Calculated properties

crystal & space group & functional & highest Γ-point phonon frequency without LO–TO splitting [cm-1] \\
\hline
PdAuBi$_{3}$ intermetallic & P2$_{1}$/m, monoclinic & r2SCAN+rVV10 & 144 \\
K2Nd18Te21 & P-62m & r2SCAN+rVV10 & 163 \\
cesium thorium telluride (CsTh$_{2}$Te$_{3}$) & P$\bar{3}$m1, trigonal & r2SCAN & 166 \\